Simulation summary

wurtzite aluminum nitride, vacancy-Hf pair (Vac_N–Hf_Al), charge 0, spin 1, about Cs symmetry, nucleus: Al with 3 N at 1.89 to 1.92 Å, 2.84 Å from the atom with the most spin; r2SCAN on HSE06 geometries; quadrupole coupling constant CQ(²⁷Al): 6.25 MHz; site spin magnetisation (Voronoi-cell integration): 0.220 electrons
α-aluminum oxide, Mo interstitial (Mo_i), charge +1, spin 1/2, about Ci symmetry, nucleus: Al with 6 O at 1.80 to 2.17 Å and 1 Mo at 2.26 Å, 2.26 Å from the atom with the most spin, mean of 2 alike; DD-PBE0 on HSE06 geometries; quadrupole coupling constant CQ(²⁷Al): -10.4 MHz; site spin magnetisation (Voronoi-cell integration): 0.003 electrons